formula & system & functional & remark & adsorbed-product state energy with respect to the isolated reactants [eV] & product desorption energy [eV] \\
\hline
TiN(111), with a full layer of O in the places of the next N, and H on one O in three & reaction Ru(C6H6)(chd) → Ru(C6H6)* + chd (Ru(C6H6)(chd) = (benzene)(1,3-cyclohexadiene)ruthenium), 0.93 nm² cell & r2SCAN+rVV10 & not checked against measurements; a structure isn't fully relaxed & 0.90 & 0.54 \\